Calculated properties

[DFT (PBEsol)] rubidium calcium chloride (R3c), neutral Ca-on-Rb antisite defect, calculated in a cell of 40 atoms (remark: doubtful: the moment doesn't fit the electron count, so bands are partly filled on this k-mesh): total magnetization of the cell = 0.750 Bohr magnetons, highest spin moment of any atom = 0.137 Bohr magnetons
[DFT (PBEsol)] ZrVO4 (C2/m), F incorporated on the O sublattice (site 2 of 4), doped with 4.17% fluorine: total magnetization of the cell = 7 Bohr magnetons, highest spin moment of any atom = 1.346 Bohr magnetons